hybrid DFT (HSE06) gives a (001)-oriented surface of C<sub>28</sub>H<sub>28</sub>Cu<sub>2</sub>I<sub>2</sub>N<sub>6</sub>S<sub>2</sub> in P-1, No. 2 (top layer H (out of HS), then C, H, a half layer of H, C (out of CH<sub>2</sub>) and NI, from the bulk band edges) an EA of 3.19 eV.
r2SCAN+U gives the (011) surface of Ba2CrO4 in P21/c (ending in O over O and Ba, from the bulk band edges) an EA of 1.17 eV.
r2SCAN+rVV10 predicts that the (010) surface of C10H15CaNO9P2 in P-1 (ending in H over O, 3 H, H2O2, H, C2H and CaC4HO4, from the bulk band edges) has an EA of 3.22 eV.
hybrid DFT (HSE06) gives a (101)-oriented surface of GdMoO<sub>4</sub> in I4<sub>1</sub>/amd, No. 141 (top layer Gd, then 2 O, from the bulk band edges) an EA of 1.77 eV.
hybrid DFT (HSE06) predicts that a (010)-oriented surface of Sc<sub>2</sub>ZrMoO<sub>8</sub> in Cmmm, No. 65 (top layer 2 O, then Sc<sub>2</sub>ZrMoO<sub>4</sub>, from the bulk band edges) has an EA of 4.92 eV.
hybrid DFT (HSE06) predicts that a (100)-oriented surface of Bi<sub>6</sub>Cr<sub>2</sub>O<sub>15</sub> in Ccc2, No. 37 (top layer a half layer of O, then O, from the bulk band edges) has an EA of 4.03 eV.
hybrid DFT (HSE06) gives a (10-1)-oriented surface of C<sub>22</sub>H<sub>18</sub>CuN<sub>10</sub>O<sub>14</sub>S<sub>4</sub> in P-1, No. 2 (top layer 2 H (out of OH<sub>2</sub>), then S, C, O (out of OH<sub>2</sub>) and C, from the bulk band edges) an EA of 3.49 eV.
hybrid DFT (HSE06) predicts that a (10-12)-oriented surface of BaTiV<sub>2</sub>O<sub>8</sub> in P-3m1, No. 164 (top layer O, then O, from the bulk band edges) has an EA of 4.64 eV.
hybrid DFT (HSE06) gives the (103) surface of PbFCl-type PrOCl in P4/nmm (ending in Cl over PrO, from the bulk band edges) (remark: 4f levels left out) an EA of 1.15 eV.
DFT (r2SCAN) gives the (010) surface of Sr2Ta2O7 in Cmcm (ending in Sr over 2 O, from the bulk band edges) an EA of 3.18 eV.
hybrid DFT (HSE06) gives a (110)-oriented surface of VTe<sub>4</sub> in P4/mcc, No. 124 (top layer Te, then Te and V, from the bulk band edges) an EA of 4.32 eV.
r2SCAN+rVV10 predicts that a (1-10)-oriented surface of C<sub>8</sub>H<sub>18</sub>Cu<sub>3</sub>N<sub>12</sub>O<sub>6</sub>S<sub>2</sub> in P-1, No. 2 (top layer H (out of HN), then a half layer of H, N (out of HN) and H, from the bulk band edges) has an EA of 4.33 eV.
hybrid DFT (HSE06) gives the (100) surface of zinc-blende ZnS in F-43m (ending in half a plane of Zn over S, from the bulk band edges) an EA of 2.85 eV. Experiment gives ZnS (cubic, F-43m) an electron affinity of 3.9 eV (298 K).
hybrid DFT (HSE06) gives the (10-10) surface of KNaThF6 in P-3 (ending in F over half a plane of Na and F, from the bulk band edges) an EA of -0.04 eV.
DFT (r2SCAN) gives the (001) surface of YBiO4 in P2/c (ending in O over O and YBi, from the bulk band edges) an EA of 5.92 eV.
r2SCAN+U gives a (101)-oriented surface of Ba<sub>2</sub>MnTaO<sub>6</sub> in I4/mmm, No. 139 (top layer a half layer of Mn, then BaO<sub>2</sub>, from the bulk band edges) an EA of 2.80 eV.
r2SCAN+rVV10 predicts that a (10-12)-oriented surface of SrMg<sub>2</sub>As<sub>2</sub> in P-3m1, No. 164 (top layer As, then Mg, from the bulk band edges) has an EA of 2.91 eV.
hybrid DFT (HSE06) predicts that a (102)-oriented surface of tetragonal AgGaS<sub>2</sub> (top layer S, then Ag<sub>2</sub>Ga<sub>2</sub>S<sub>2</sub>, from the bulk band edges) has an EA of 4.28 eV.
hybrid DFT (HSE06) gives a (010)-oriented surface of Ca<sub>2</sub>TiO<sub>4</sub> in Fddd, No. 70 (top layer 2 O, then Ca, from the bulk band edges) an EA of 2.43 eV.
hybrid DFT (HSE06) gives the (10-12) surface of LuCuS2 in P3m1 (ending in S over Cu, from the bulk band edges) an EA of 3.10 eV.
hybrid DFT (HSE06) gives the (100) surface of KCdGeAs2 in P-1 (ending in K over K and 2 As, from the bulk band edges) an EA of 1.59 eV.
DFT (r2SCAN) predicts that the (101) surface of Ba3GeO5 in I4/mcm (ending in half a plane of O over O and Ba, from the bulk band edges) has an EA of 0.67 eV.
r2SCAN+U predicts that the (010) surface of BaMnFeF7 in P21/c (ending in F over F, from the bulk band edges) has an EA of 4.47 eV.
DFT (r2SCAN) predicts that a (100)-oriented surface of LiCa<sub>2</sub>C<sub>3</sub>H in P4/mbm, No. 127 (top layer Ca, then C, from the bulk band edges) has an EA of 0.30 eV.